{"compound": "InGa2AsBi2", "space_group": "I-4m2", "method": "PET-MAD-S 1.6 (machine-learned potential)", "c44 [GPa]": 31.38, "Poisson's ratio (Voigt–Reuss–Hill average)": 0.274, "longitudinal sound velocity vl (polycrystalline) [km s⁻¹]": 3.339, "transverse acoustic velocity vT in polycrystalline form [km s⁻¹]": 1.865, "Debye temperature from elastic wave velocities [K]": 197.2}
{"compound": "LiScSeTe", "space_group": "P3m1", "method": "PET-MAD-S 1.6 (machine-learned potential)", "c44 [GPa]": 4.41, "Poisson's ratio (Voigt–Reuss–Hill average)": 0.346}
{"compound": "Ba2AgAu", "space_group": "P3m1, trigonal", "method": "MACE-MPA-0 (machine-learned potential)", "c44 [GPa]": 4.53, "Poisson's ratio (Voigt–Reuss–Hill average)": 0.304, "longitudinal sound velocity vl (polycrystalline) [km s⁻¹]": 1.849, "transverse acoustic velocity vT in polycrystalline form [km s⁻¹]": 0.981, "Debye temperature from elastic wave velocities [K]": 91.30}
{"compound": "Ca3Mg3Zn2", "space_group": "P-62m, hexagonal", "method": "PET-OMAD-S (machine-learned potential)", "c44 [GPa]": 21.28, "Poisson's ratio (Voigt–Reuss–Hill average)": 0.298, "longitudinal sound velocity vl (polycrystalline) [km s⁻¹]": 4.396, "transverse acoustic velocity vT in polycrystalline form [km s⁻¹]": 2.360, "Debye temperature from elastic wave velocities [K]": 264.7}
{"compound": "LiSr2AgAs2", "space_group": "P-6m2, hexagonal", "method": "MACE-MPA-0 (machine-learned potential)", "c44 [GPa]": 28.80, "Poisson's ratio (Voigt–Reuss–Hill average)": 0.234, "longitudinal sound velocity vl (polycrystalline) [km s⁻¹]": 4.186, "transverse acoustic velocity vT in polycrystalline form [km s⁻¹]": 2.466, "Debye temperature from elastic wave velocities [K]": 279.8}
{"compound": "TaPt8", "space_group": "I4/mmm, tetragonal", "method": "EAM (force field)", "c44 [GPa]": 67.44, "Poisson's ratio (Voigt–Reuss–Hill average)": 0.413, "longitudinal sound velocity vl (polycrystalline) [km s⁻¹]": 3.838, "transverse acoustic velocity vT in polycrystalline form [km s⁻¹]": 1.479, "Debye temperature from elastic wave velocities [K]": 200.9}
{"compound": "Ti3MgN2", "space_group": "P63/mmc, hexagonal", "method": "PET-MAD-S 1.6 (machine-learned potential)", "c44 [GPa]": 67.52, "Poisson's ratio (Voigt–Reuss–Hill average)": 0.252, "longitudinal sound velocity vl (polycrystalline) [km s⁻¹]": 7.778, "transverse acoustic velocity vT in polycrystalline form [km s⁻¹]": 4.479, "Debye temperature from elastic wave velocities [K]": 633.8}
{"compound": "Hf4AlAsN2", "space_group": "P-6m2, hexagonal", "method": "PET-MAD-S 1.6 (machine-learned potential)", "c44 [GPa]": 145.3, "Poisson's ratio (Voigt–Reuss–Hill average)": 0.203, "longitudinal sound velocity vl (polycrystalline) [km s⁻¹]": 5.221, "transverse acoustic velocity vT in polycrystalline form [km s⁻¹]": 3.186, "Debye temperature from elastic wave velocities [K]": 420.2}
{"compound": "In2AlGaS4", "space_group": "I-42m", "method": "PET-MAD-S 1.6 (machine-learned potential)", "c44 [GPa]": 18.90, "Poisson's ratio (Voigt–Reuss–Hill average)": 0.260, "longitudinal sound velocity vl (polycrystalline) [km s⁻¹]": 4.056, "transverse acoustic velocity vT in polycrystalline form [km s⁻¹]": 2.310, "Debye temperature from elastic wave velocities [K]": 268.4}
{"compound": "NaAgGa2S4", "space_group": "I-4", "method": "MACE-MPA-0+D3(BJ) (machine-learned potential)", "c44 [GPa]": 22.25, "Poisson's ratio (Voigt–Reuss–Hill average)": 0.361, "longitudinal sound velocity vl (polycrystalline) [km s⁻¹]": 4.367, "transverse acoustic velocity vT in polycrystalline form [km s⁻¹]": 2.034, "Debye temperature from elastic wave velocities [K]": 243.6}
{"compound": "Cs2AsBr5", "space_group": "I4mm", "method": "PET-OMat-S (machine-learned potential)", "c44 [GPa]": 4.55, "Poisson's ratio (Voigt–Reuss–Hill average)": 0.268, "longitudinal sound velocity vl (polycrystalline) [km s⁻¹]": 1.903, "transverse acoustic velocity vT in polycrystalline form [km s⁻¹]": 1.071, "Debye temperature from elastic wave velocities [K]": 101.2}
{"compound": "BeCd2ZnSe4", "space_group": "R3m, rhombohedral", "method": "PET-OMAD-S (machine-learned potential)", "c44 [GPa]": 18.06, "Poisson's ratio (Voigt–Reuss–Hill average)": 0.339, "longitudinal sound velocity vl (polycrystalline) [km s⁻¹]": 3.976, "transverse acoustic velocity vT in polycrystalline form [km s⁻¹]": 1.962, "Debye temperature from elastic wave velocities [K]": 228.2}
{"compound": "scheelite SrWO4", "space_group": "I41/a", "method": "PBEsol", "c44 [GPa]": 31.15, "maximum phonon frequency at Γ (simulation cell) [cm^-1]": 912.0, "Poisson's ratio (Voigt–Reuss–Hill average)": 0.306, "longitudinal sound velocity vl (polycrystalline) [km s⁻¹]": 4.220, "transverse acoustic velocity vT in polycrystalline form [km s⁻¹]": 2.230, "Debye temperature from elastic wave velocities [K]": 304.5}
{"compound": "TiAlSi", "space_group": "P-62m, hexagonal", "method": "PET-OMAD-S (machine-learned potential)", "c44 [GPa]": 66.82, "Poisson's ratio (Voigt–Reuss–Hill average)": 0.287, "longitudinal sound velocity vl (polycrystalline) [km s⁻¹]": 7.487, "transverse acoustic velocity vT in polycrystalline form [km s⁻¹]": 4.091, "Debye temperature from elastic wave velocities [K]": 553.4}
{"compound": "YCu2Si", "space_group": "P63/mmc, hexagonal", "method": "PET-MAD-S 1.6 (machine-learned potential)", "c44 [GPa]": 72.71, "Poisson's ratio (Voigt–Reuss–Hill average)": 0.246, "longitudinal sound velocity vl (polycrystalline) [km s⁻¹]": 5.648, "transverse acoustic velocity vT in polycrystalline form [km s⁻¹]": 3.279, "Debye temperature from elastic wave velocities [K]": 426.0}
{"compound": "Ta3W2Mo", "space_group": "P4/mmm", "method": "PET-OMat-S (machine-learned potential)", "c44 [GPa]": 53.99, "Poisson's ratio (Voigt–Reuss–Hill average)": 0.373, "longitudinal sound velocity vl (polycrystalline) [km s⁻¹]": 4.401, "transverse acoustic velocity vT in polycrystalline form [km s⁻¹]": 1.981, "Debye temperature from elastic wave velocities [K]": 258.6}
{"compound": "BaPd2Si", "space_group": "R-3m, rhombohedral", "method": "SevenNet-l3i5 (machine-learned potential)", "c44 [GPa]": 14.45, "Poisson's ratio (Voigt–Reuss–Hill average)": 0.380, "longitudinal sound velocity vl (polycrystalline) [km s⁻¹]": 3.957, "transverse acoustic velocity vT in polycrystalline form [km s⁻¹]": 1.743, "Debye temperature from elastic wave velocities [K]": 204.2}
{"compound": "In3Al2NSb4", "space_group": "R3m, rhombohedral", "method": "PET-OMat-S (machine-learned potential)", "c44 [GPa]": 14.20, "Poisson's ratio (Voigt–Reuss–Hill average)": 0.372, "longitudinal sound velocity vl (polycrystalline) [km s⁻¹]": 3.445, "transverse acoustic velocity vT in polycrystalline form [km s⁻¹]": 1.556, "Debye temperature from elastic wave velocities [K]": 168.9}
{"compound": "AuIn3P2Te2", "space_group": "P-4m2, tetragonal", "method": "LDA", "c44 [GPa]": 29.13, "Poisson's ratio (Voigt–Reuss–Hill average)": 0.345, "longitudinal sound velocity vl (polycrystalline) [km s⁻¹]": 3.784, "transverse acoustic velocity vT in polycrystalline form [km s⁻¹]": 1.839, "Debye temperature from elastic wave velocities [K]": 202.2}
{"compound": "KLi2Cu3P2", "space_group": "R-3m, rhombohedral", "method": "PET-OMAD-S (machine-learned potential)", "c44 [GPa]": 36.33, "Poisson's ratio (Voigt–Reuss–Hill average)": 0.270, "longitudinal sound velocity vl (polycrystalline) [km s⁻¹]": 4.413, "transverse acoustic velocity vT in polycrystalline form [km s⁻¹]": 2.478, "Debye temperature from elastic wave velocities [K]": 319.7}
{"compound": "CaTiPd2", "space_group": "P4/mmm, tetragonal", "method": "MACE-MPA-0 (machine-learned potential)", "c44 [GPa]": 32.05, "Poisson's ratio (Voigt–Reuss–Hill average)": 0.307, "longitudinal sound velocity vl (polycrystalline) [km s⁻¹]": 4.305, "transverse acoustic velocity vT in polycrystalline form [km s⁻¹]": 2.271, "Debye temperature from elastic wave velocities [K]": 284.1}
{"compound": "MgY2S3", "space_group": "P-3m1, trigonal", "method": "SevenNet-l3i5 (machine-learned potential)", "c44 [GPa]": 40.15, "Poisson's ratio (Voigt–Reuss–Hill average)": 0.332, "longitudinal sound velocity vl (polycrystalline) [km s⁻¹]": 5.354, "transverse acoustic velocity vT in polycrystalline form [km s⁻¹]": 2.687, "Debye temperature from elastic wave velocities [K]": 327.4}
{"compound": "Mg2RuGa", "space_group": "P63/mmc, hexagonal", "method": "MACE-MPA-0 (machine-learned potential)", "c44 [GPa]": 40.78, "Poisson's ratio (Voigt–Reuss–Hill average)": 0.277, "longitudinal sound velocity vl (polycrystalline) [km s⁻¹]": 5.029, "transverse acoustic velocity vT in polycrystalline form [km s⁻¹]": 2.792, "Debye temperature from elastic wave velocities [K]": 352.7}
{"compound": "NbCu2Al", "space_group": "P4mm, tetragonal", "method": "MACE-MPA-0 (machine-learned potential)", "c44 [GPa]": 114.9, "Poisson's ratio (Voigt–Reuss–Hill average)": 0.321, "longitudinal sound velocity vl (polycrystalline) [km s⁻¹]": 5.704, "transverse acoustic velocity vT in polycrystalline form [km s⁻¹]": 2.932, "Debye temperature from elastic wave velocities [K]": 404.9}
{"compound": "V3Ag", "space_group": "Pm-3n, cubic", "method": "PBEsol", "c44 [GPa]": 42.51, "maximum local spin moment [μB]": 0.255, "Poisson's ratio (Voigt–Reuss–Hill average)": 0.355, "longitudinal sound velocity vl (polycrystalline) [km s⁻¹]": 5.870, "transverse acoustic velocity vT in polycrystalline form [km s⁻¹]": 2.784, "Debye temperature from elastic wave velocities [K]": 387.9}
{"compound": "BeCuP", "space_group": "R-3m", "method": "PET-OMAD-S (machine-learned potential)", "c44 [GPa]": 51.30, "Poisson's ratio (Voigt–Reuss–Hill average)": 0.350, "longitudinal sound velocity vl (polycrystalline) [km s⁻¹]": 6.304, "transverse acoustic velocity vT in polycrystalline form [km s⁻¹]": 3.026, "Debye temperature from elastic wave velocities [K]": 439.1}
{"compound": "ordered CdS0.2Se0.8", "space_group": "R3m, rhombohedral", "method": "PET-OMAD-S (machine-learned potential)", "c44 [GPa]": 12.69, "Poisson's ratio (Voigt–Reuss–Hill average)": 0.371, "longitudinal sound velocity vl (polycrystalline) [km s⁻¹]": 3.624, "transverse acoustic velocity vT in polycrystalline form [km s⁻¹]": 1.640, "Debye temperature from elastic wave velocities [K]": 182.5}
{"compound": "LiSrP", "space_group": "P4/nmm, tetragonal", "method": "PET-OMat-S (machine-learned potential)", "c44 [GPa]": 33.61, "Poisson's ratio (Voigt–Reuss–Hill average)": 0.206, "longitudinal sound velocity vl (polycrystalline) [km s⁻¹]": 5.228, "transverse acoustic velocity vT in polycrystalline form [km s⁻¹]": 3.182, "Debye temperature from elastic wave velocities [K]": 374.4}
{"compound": "CaCu3", "space_group": "R-3m", "method": "PET-OMat-S (machine-learned potential)", "c44 [GPa]": 15.82, "Poisson's ratio (Voigt–Reuss–Hill average)": 0.310, "longitudinal sound velocity vl (polycrystalline) [km s⁻¹]": 4.187, "transverse acoustic velocity vT in polycrystalline form [km s⁻¹]": 2.198, "Debye temperature from elastic wave velocities [K]": 278.1}
{"compound": "chalcopyrite CdSiAs2", "method": "r2SCAN", "c44 [GPa]": 47.81, "Poisson's ratio (Voigt–Reuss–Hill average)": 0.284, "longitudinal sound velocity vl (polycrystalline) [km s⁻¹]": 4.788, "transverse acoustic velocity vT in polycrystalline form [km s⁻¹]": 2.632, "Debye temperature from elastic wave velocities [K]": 302.9}
{"compound": "Y2PtAg", "space_group": "Fm-3m, cubic", "method": "HSE06", "c44 [GPa]": 32.75, "Poisson's ratio (Voigt–Reuss–Hill average)": 0.336, "longitudinal sound velocity vl (polycrystalline) [km s⁻¹]": 3.911, "transverse acoustic velocity vT in polycrystalline form [km s⁻¹]": 1.945, "Debye temperature from elastic wave velocities [K]": 230.6}
{"compound": "TaGeP", "space_group": "P4/nmm", "method": "PET-MAD-S 1.6 (machine-learned potential)", "c44 [GPa]": 62.81, "Poisson's ratio (Voigt–Reuss–Hill average)": 0.256, "longitudinal sound velocity vl (polycrystalline) [km s⁻¹]": 5.152, "transverse acoustic velocity vT in polycrystalline form [km s⁻¹]": 2.949, "Debye temperature from elastic wave velocities [K]": 387.8}